Calculations on orthorhombic In4AlPN4 (space group No. 44) with r2SCAN meta-GGA yield an avg. distance from N to its 4 NNs of 2.150 angstrom.
Calculations on monoclinic Zr3Ti6CN2 (space group No. 12) with r2SCAN meta-GGA yield an avg. distance from N to its 4 NNs of 2.055 angstrom and an avg. distance from C to its 4 NNs of 2.077 angstrom.
With r2SCAN meta-GGA, we obtain for monoclinic Ga4PN3 (space group No. 8) an avg. distance from N to its 4 NNs of 2.012 angstrom and an avg. distance from P to its 4 NNs of 2.219 angstrom.
With r2SCAN meta-GGA, we obtain for Ga4AlAs3N2 (space group C2) an avg. distance from N to its 4 NNs of 2.001 angstrom and an avg. distance from As to its 4 NNs of 2.426 angstrom.
Calculations on Zr3Ti6C2N (space group C2/m) with r2SCAN meta-GGA yield an avg. distance from N to its 4 NNs of 2.062 angstrom and an avg. distance from C to its 4 NNs of 2.085 angstrom.
Calculations on monoclinic ordered In0.25Ga0.75N (space group No. 6) with r2SCAN meta-GGA yield an avg. distance from N to its 4 NNs of 2.005 angstrom.
Calculations on monoclinic In4N3P (space group No. 8) with r2SCAN meta-GGA yield an avg. distance from N to its 4 NNs of 2.213 angstrom.